DFT results

formula & case & method & remark & result \\
\hline
amorphous 10:1:1 indium-gallium-zinc oxide & In atom (bonded to 5 O; 2.70 Å from the defect) at an O vacancy (charge +2; the missing O was bonded to 4 In; nearest metals In at 2.1 Å, In at 2.2 Å, In at 2.5 Å, In at 2.7 Å and In at 3.0 Å) & LAK on r2SCAN geometries & such values missed their lab check, which had only other elements; a learned potential made the glass; includes a lasting rearrangement of the glass & ¹¹⁵In quadrupole coupling C_Q (eQV_zz/h) 155 MHz \\
amorphous In-Zn oxide (In:Zn = 1:1) & In atom (bonded to 6 O; 3.58 Å from the defect) at an O vacancy holding one H (charge +1; as H on metal; the missing O was bonded to 2 In and 2 Zn; nearest metals Zn at 1.9 Å, In at 2.1 Å, Zn at 2.6 Å, In at 3.0 Å and In at 3.6 Å) & LAK on r2SCAN geometries & such values missed their lab check, which had only other elements; a learned potential made the glass & ¹¹⁵In quadrupole coupling C_Q (eQV_zz/h) -229 MHz \\
amorphous indium zinc oxide with an atomic In:Zn ratio of 2:1 & In atom (bonded to 5 O; 2.62 Å from the defect) at two interstitial H from a split H2 (charge 0; as one H on metal and a hydroxyl; the metals nearest to either H are Zn at 1.8 Å, In at 2.0 Å, Zn at 2.5 Å, In at 2.6 Å and In at 2.6 Å) & HSE06 on r2SCAN geometries & such values missed their lab check, which had only other elements; a learned potential made the glass & ¹¹⁵In quadrupole coupling C_Q (eQV_zz/h) 193 MHz \\
amorphous indium zinc oxide with an atomic In:Zn ratio of 1:2 & In atom (bonded to 6 O; 2.84 Å from the defect) at an O vacancy holding two H (charge 0; as two H on metals; the missing O was bonded to 1 In and 3 Zn; nearest metals Zn at 1.8 Å, In at 1.8 Å, Zn at 2.2 Å, Zn at 2.7 Å and In at 3.2 Å) & HSE06 on r2SCAN geometries & such values missed their lab check, which had only other elements; a learned potential made the glass & ¹¹⁵In quadrupole coupling C_Q (eQV_zz/h) 245 MHz \\
amorphous In$_2$O$_3$ & In atom (bonded to 6 O at 2.09 to 2.46 Å), defect-free, melt-quenched sample 7 & HSE06 on r2SCAN geometries & such values missed their lab check, which had only other elements; a learned potential made the glass & ¹¹⁵In quadrupole coupling C_Q (eQV_zz/h) -103 MHz \\
amorphous In-Zn oxide (In:Zn = 5:1) & In atom (bonded to 5 O at 2.11 to 2.23 Å), defect-free, quenched sample 6 & HSE06 on r2SCAN geometries & such values missed their lab check, which had only other elements; a learned potential made the glass & ¹¹⁵In quadrupole coupling C_Q (eQV_zz/h) -162 MHz \\
amorphous In-Ga-Zn oxide (In:Ga:Zn = 4:1:1) & In atom (bonded to 5 O; 2.84 Å from the defect) at an O vacancy (charge 0; the missing O was bonded to 4 In; nearest metals In at 1.8 Å, In at 2.1 Å, In at 2.2 Å, In at 2.8 Å and In at 3.5 Å) & LAK on r2SCAN geometries & such values missed their lab check, which had only other elements; a learned potential made the glass; includes a lasting rearrangement of the glass & ¹¹⁵In quadrupole coupling C_Q (eQV_zz/h) -202 MHz \\
amorphous indium gallium oxide with an atomic In:Ga ratio of 1:5 & In atom (bonded to 5 O at 2.10 to 2.20 Å), defect-free, melt-quenched sample 4 & r2SCAN & such values missed their lab check, which had only other elements; a learned potential made the glass; the sign means little, as η is near 1 & ¹¹⁵In quadrupole coupling C_Q (eQV_zz/h) 150 MHz; electric field gradient asymmetry parameter 0.92 \\
amorphous 5:1:3 indium-gallium-zinc oxide & In atom (bonded to 5 O; 3.89 Å from the defect) at an O vacancy with one H 2.5 Å away (charge -1; as H on metal; the missing O was bonded to 3 In and 1 Zn; the metals nearest to the vacant site are In at 1.6 Å, In at 1.8 Å, Zn at 2.7 Å, In at 2.7 Å and In at 3.3 Å) & LAK on r2SCAN geometries & such values missed their lab check, which had only other elements; a learned potential made the glass; metals trap two of the electrons, and in HSE06 such forms are almost never as stable as charge +1 & ¹¹⁵In quadrupole coupling C_Q (eQV_zz/h) -131 MHz \\
amorphous 3:1:1 indium-gallium-zinc oxide & In atom (bonded to 5 O and 1 H; to 6 O without the defect; 1.91 Å from the defect) at an O vacancy with one H 3.6 Å away (charge -1; as H on metal; the missing O was bonded to 2 In and 1 Zn; the metals nearest to the vacant site are In at 1.6 Å, In at 2.1 Å, In at 2.2 Å, Zn at 2.6 Å and Zn at 3.1 Å) & r2SCAN & such values missed their lab check, which had only other elements; a learned potential made the glass; it may ionize in a larger cell; metals trap two of the electrons, and in HSE06 such forms are almost never as stable as charge +1 & ¹¹⁵In quadrupole coupling C_Q (eQV_zz/h) 285 MHz; electric field gradient asymmetry parameter 0.35 \\
amorphous 2:3:1 indium-gallium-zinc oxide & In atom (bonded to 4 O at 2.04 to 2.17 Å), defect-free, melt-quenched sample 3 & HSE06 on r2SCAN geometries & such values missed their lab check, which had only other elements; a learned potential made the glass & ¹¹⁵In quadrupole coupling C_Q (eQV_zz/h) -381 MHz \\
amorphous indium gallium oxide with an atomic In:Ga ratio of 3:1 & In atom (bonded to 6 O; 3.28 Å from the defect) at interstitial H (charge -1; as a hydroxyl; nearest metals Ga at 2.3 Å, Ga at 2.4 Å, In at 2.8 Å, In at 3.0 Å and In at 3.1 Å) & HSE06 on r2SCAN geometries & such values missed their lab check, which had only other elements; a learned potential made the glass; it may ionize in a larger cell; metals trap two of the electrons, and in HSE06 such forms are almost never as stable as charge +1 & ¹¹⁵In quadrupole coupling C_Q (eQV_zz/h) -229 MHz \\
amorphous 3:2:1 indium-gallium-zinc oxide & In atom (bonded to 6 O at 2.04 to 2.54 Å), defect-free, melt-quenched sample 3 & HSE06 on r2SCAN geometries & such values missed their lab check, which had only other elements; a learned potential made the glass & ¹¹⁵In quadrupole coupling C_Q (eQV_zz/h) -185 MHz \\
amorphous 1:4:1 indium-gallium-zinc oxide & In atom (bonded to 5 O; 3.96 Å from the defect) at an O vacancy (charge 0; the missing O was bonded to 1 In and 2 Ga; nearest metals Ga at 1.8 Å, In at 1.8 Å, Ga at 2.6 Å, Ga at 3.3 Å and Ga at 3.3 Å) & r2SCAN & such values missed their lab check, which had only other elements; a learned potential made the glass & ¹¹⁵In quadrupole coupling C_Q (eQV_zz/h) -155 MHz; electric field gradient asymmetry parameter 0.73 \\
amorphous 2:1:3 indium-gallium-zinc oxide & In atom (bonded to 6 O at 2.16 to 2.43 Å), defect-free, melt-quenched sample 4 & r2SCAN & such values missed their lab check, which had only other elements; a learned potential made the glass & ¹¹⁵In quadrupole coupling C_Q (eQV_zz/h) 212 MHz; electric field gradient asymmetry parameter 0.31 \\
amorphous indium gallium oxide with an atomic In:Ga ratio of 2:1 & In atom (bonded to 6 O; to 7 O without the defect; 3.91 Å from the defect) at an O vacancy (charge +2; the missing O was bonded to 2 In and 1 Ga; nearest metals In at 2.0 Å, In at 2.1 Å, Ga at 2.4 Å, In at 2.9 Å and Ga at 3.4 Å) & LAK on r2SCAN geometries & such values missed their lab check, which had only other elements; a learned potential made the glass; includes a lasting rearrangement of the glass & ¹¹⁵In quadrupole coupling C_Q (eQV_zz/h) 88 MHz \\
amorphous 2:1:2 indium-gallium-zinc oxide & In atom (neighbours O at 2.07, 2.13, 2.20 and 2.21 Å; H at 1.83 Å; nearest metal Ga at 2.94 Å; 1.83 Å from the defect) at interstitial H (charge -1; as H on metal; nearest metals In at 1.8 Å, In at 2.0 Å, Zn at 2.4 Å, Zn at 2.7 Å and In at 3.2 Å) & HSE06 on r2SCAN geometries & such values missed their lab check, which had only other elements; a learned potential made the glass; usually not the lowest form at this charge & ¹¹⁵In quadrupole coupling C_Q (eQV_zz/h) -221 MHz; electric field gradient asymmetry parameter 0.56 \\
amorphous indium zinc oxide with an atomic In:Zn ratio of 1:3 & In atom (bonded to 5 O; 3.45 Å from the defect) at two interstitial H from a split H2 (charge 0; as one H on metal and a hydroxyl; the metals nearest to either H are Zn at 1.6 Å, Zn at 1.7 Å, Zn at 2.5 Å, Zn at 2.5 Å and In at 2.7 Å) & r2SCAN & such values missed their lab check, which had only other elements; a learned potential made the glass; includes a lasting rearrangement of the glass & ¹¹⁵In quadrupole coupling C_Q (eQV_zz/h) 146 MHz; electric field gradient asymmetry parameter 0.89 \\
amorphous InGaZnO$_4$ & In atom (bonded to 5 O; 3.84 Å from the defect) at an O vacancy with one H 2.3 Å away (charge -1; as H on metal; the missing O was bonded to 1 In and 2 Ga; the metals nearest to the vacant site are Ga at 1.5 Å, Zn at 1.6 Å, Zn at 2.3 Å, Ga at 2.5 Å and Ga at 3.0 Å) & HSE06 on r2SCAN geometries & such values missed their lab check, which had only other elements; a learned potential made the glass; metals trap two of the electrons, and in HSE06 such forms are almost never as stable as charge +1; the sign means little, as η is near 1 & ¹¹⁵In quadrupole coupling C_Q (eQV_zz/h) -137 MHz \\
amorphous 2:1:1 indium-gallium-zinc oxide & In atom (bonded to 5 O and 1 H; to 6 O without the defect; 1.93 Å from the defect) at an O vacancy holding two H (charge 0; as two H on metals; the missing O was bonded to 3 In; nearest metals In at 1.9 Å, In at 2.1 Å, In at 2.3 Å, In at 3.1 Å and Ga at 3.4 Å) & LAK on r2SCAN geometries & such values missed their lab check, which had only other elements; a learned potential made the glass & ¹¹⁵In quadrupole coupling C_Q (eQV_zz/h) -101 MHz \\
amorphous 4:2:3 indium-gallium-zinc oxide & In atom (bonded to 5 O; 3.74 Å from the defect) at an O vacancy (charge 0; the missing O was bonded to 1 In, 1 Ga and 2 Zn; nearest metals Ga at 1.5 Å, Zn at 1.7 Å, Zn at 2.1 Å, In at 2.4 Å and Zn at 3.4 Å) & LAK on r2SCAN geometries & such values missed their lab check, which had only other elements; a learned potential made the glass & ¹¹⁵In quadrupole coupling C_Q (eQV_zz/h) 166 MHz \\
amorphous 3:1:2 indium-gallium-zinc oxide & In atom (bonded to 5 O and 1 H; to 6 O without the defect; 2.18 Å from the defect) at interstitial H (charge -1; as H on metal; nearest metals Zn at 1.7 Å, In at 1.9 Å, In at 2.2 Å, In at 2.8 Å and In at 3.2 Å) & r2SCAN & such values missed their lab check, which had only other elements; a learned potential made the glass; usually not the lowest form at this charge & ¹¹⁵In quadrupole coupling C_Q (eQV_zz/h) 294 MHz; electric field gradient asymmetry parameter 0.22 \\
amorphous 1:3:2 indium-gallium-zinc oxide & In atom (with a share of the trapped electrons; neighbours O at 2.12, 2.15, 2.21 and 2.23 Å; nearest metal In at 2.74 Å; 3.24 Å from the defect) at interstitial H (charge -1; as a hydroxyl; nearest metals Ga at 2.3 Å, Zn at 2.5 Å, Zn at 3.0 Å, In at 3.2 Å and Zn at 3.4 Å) & LAK on r2SCAN geometries & such values missed their lab check, which had only other elements; a learned potential made the glass; metals trap two of the electrons, and in HSE06 such forms are almost never as stable as charge +1; the sign means little, as η is near 1 & ¹¹⁵In quadrupole coupling C_Q (eQV_zz/h) -127 MHz; electric field gradient asymmetry parameter 0.80 \\
amorphous In-Ga oxide (In:Ga = 1:1) & In atom (bonded to 5 O; 3.60 Å from the defect) at an O vacancy holding one H (charge -1; as H on metal; the missing O was bonded to 1 In and 3 Ga; nearest metals In at 1.5 Å, Ga at 1.7 Å, Ga at 2.1 Å, Ga at 2.7 Å and Ga at 3.0 Å) & HSE06 on r2SCAN geometries & such values missed their lab check, which had only other elements; a learned potential made the glass; metals trap two of the electrons, and in HSE06 such forms are almost never as stable as charge +1; includes a lasting rearrangement of the glass & ¹¹⁵In quadrupole coupling C_Q (eQV_zz/h) 369 MHz \\